DFT results

| Crystal | Space group | System | Method | Remark | Result |
|---|---|---|---|---|---|
| hexagonal MoP | P-6m2, no. 187 | vacancy-assisted gallium migration, on P's site, paired with a vacancy of P | optB86b-vdW on r2SCAN geometries | the same calculation in r2SCAN missed its lab check | extrinsic diffusion activation energy (fixed vacancy concentration) 1.92 eV |
| amorphous ZnSnO3 with one added Ir atom | - | Fermi level at mid-gap | r2SCAN+rVV10 on r2SCAN geometries | not checked against measurements; a learned potential made the glass | charge state with the lowest formation energy 3 e |
| polar orthorhombic (Pca21) Hf0.5Zr0.5O2 with Al on 6.25% of the cation sites and P on 6.25% of the cation sites | - | stress-free, one quasi-random Hf14Zr14Al2P2O64 cell | PBEsol | not checked against measurements | lattice parameter a 5.251 angstrom; unit-cell parameter b 5.002 angstrom; c 5.069 angstrom |
| pristine (0001) facet of β-phase Si3N4 | - | surface N atom (bonded to 3 Si, and to Si of the adsorbate; 1.5 Å below the adsorbate-free surface's top heavy atom) beside reacted Si2Cl6 (split into Cl4Si2 (on N and Si) and 2 × Cl (on Si)), coverage 0.67 per nm² | r2SCAN ΔSCF on r2SCAN+rVV10 geometries | its lab check passed, but had no case like this; the surface is metastable, as it has a lower form; other products may be lower | N 1s binding energy (referenced to the vacuum level of the adsorbate-free surface, calibrated to one measured line) 403.90 eV; N 1s core-level shift with respect to the substrate line 1.26 eV; N 1s XPS shift due to initial-state effects, measured from the substrate's own peak 1.46 eV; final-state component of the N 1s CLS (referenced to the substrate line) -0.20 eV |